DFT results

With revPBE+D3(BJ), we obtain for Ca3NSb (Pm-3m) a computed bandgap energy of 0.4 eV.